crystal & space group & system & theory & remark & result & lab value \\
\hline
ordered SnTe0.25S1.75 & - & neutral vacancy on the Sn sublattice (next to 6 S) in a sheet, 36-atom host supercell & HSE06 & doubtful & ionisation energy 6.7 eV & - \\
Ni3IrY2 & R-3m, #166 & Au substitutional on Ir, 1 of 4 replaced & r2SCAN & - & DOS within ~0.4 eV of E_F 0.753 states/eV per atom & - \\
VHfF6 & Fm-3m, #225 & Cl substitutional on F, 16.7% Cl doping & PBEsol+DMFT & - & largest paramagnetic-state d-shell local moment at long times 2.963 Bohr magnetons; largest instantaneous d-shell moment m_inst 2.998 Bohr magnetons & - \\
PbClBr & Pnma, #62 & (110) face, film 3.9 angstroms in thickness & SOGGA & - & ionisation energy 6.8 eV & - \\
LaCa5N4 & C2/m, #12 & (010) face, film 3.6 angstroms in thickness & HSE06 & doubtful: it includes the strain energy of another functional's geometry & γ_surf 0.8 J/m^2 & - \\
WMn2Ba3O9 & P-3m1, #164 & - & r2SCAN & - & unit cell dimension a 5.688 Å; unit-cell parameter c 7.000 Å & - \\
Al4CoRh2Ir & R-3m, #166 & (10-10) face, film 3.6 angstroms in thickness & r²SCAN+rVV10 & - & magnetic moment 0.2 μ_B/atom & - \\
SnCsSbBr6 & P312, #149 & - & r2SCAN & - & C33 9.12 GPa; C44 4.75 GPa; ν_VRH 0.404; aggregate compressional wave velocity V_P 1.910 km/s; polycrystalline transverse sound velocity 0.766 km/s; Debye characteristic temperature from elastic data 73.27 K & - \\
Nb3Ta2HfN6 & P-6m2, #187 & - & r2SCAN & - & unit cell dimension a 2.987 Å; unit-cell parameter c 16.73 Å & - \\
Pd2S3 & Pmmn, #59 & - & r²SCAN+D3(BJ) & - & atomic volume 21 Å^3/atom & - \\
Zn3Cd2S3Se2 & Imm2, #44 & - & Stillinger-Weber (force field) & - & incompressibility 69 GPa & - \\
Mg3Au2In & P4/mmm & - & HSE06 & - & DOS within ~0.2 eV of E_F 0.289 states/eV per atom & - \\
LiCl & P63/mmc & (10-10) surface, 12.3 Å film & HSE12s & - & calculated bandgap 7.1 eV & bulk LiCl (phase not stated): band gap 9.4 eV (minimum gap) \\
Sn3BaO4 & P-62c, #190 & Sr substitutional on Ba, 16.7% Sr doping & HISS+SOC & - & calculated maximum gap around the Fermi energy 2.904 eV; calculated HOMO-LUMO energy gap ΔE_HL 2.904 eV & - \\
AlCuPt2 & I4/mmm, #139 & (100) face, film 4.0 angstroms in thickness & r2SCAN & - & γ_surf 2.0 J/m^2 & - \\
GaNaTe2 & I-42d, #122 & - & MACE-MPA-0 (machine-learned potential) & - & incompressibility 20 GPa & - \\